Computed values

## CaYAu2 [Amm2]
r2SCAN results
Ca 3d partial density of states at the Fermi level per eV per Ca atom: 0.36
Y 4d partial density of states at the Fermi level per eV per Y atom: 0.93
Au 5d partial density of states at the Fermi level per eV per Au atom: 0.036

## Pt4Cu3Ge (platinum copper germanide) [I4/mmm, No. 139]
r2SCAN results
abs. cross section per particle volume (small sphere in water, 400–700 nm): 16 μm²/μm³
abs. cross section per particle volume (small sphere in water, 700–1350 nm): 5.4 μm²/μm³